r²SCAN molecular dynamics gives the recoil ejection of SiF from the surface of Si(111), with one H on each top Si atom, then modified (H replaced by F: 7.8 per nm²) (kick along the outward normal to the group SiF as a whole, which has 3 Si-Si bonds to the surface and whose Si lies 1.61 Å below the highest atom, 1.15 nm² cell at 0 K) (remark: not checked against measurements) an estimated outward kinetic energy of the ejected SiF after a recoil of 7.607 eV of 0.38 eV and an estimated outward kinetic energy of the ejected SiF after a recoil of 8.812 eV of 1.73 eV.